Simulation summary

Task: estimate the DFT (r2SCAN) result for Pt$_{2}$Cu$_{5}$Au$_{2}$ (C2/m).
Answer: states at the Fermi level 0.29 per eV per atom

Task: estimate the r2SCAN+rVV10 result for Ba$_{6}$AsSe$_{2}$Cl$_{3}$ (C2/m).
Answer: states at the Fermi level 0.32 per eV per atom

Q: What does DFT (r2SCAN) give for Zr$_{5}$Ga (P$\bar{6}$2m)?
A: The states at the Fermi level is 0.76 per eV per atom.

Q: What does DFT (r2SCAN) give for Ir$_{3}$Cu (C2/m)?
A: The states at the Fermi level is 0.69 per eV per atom.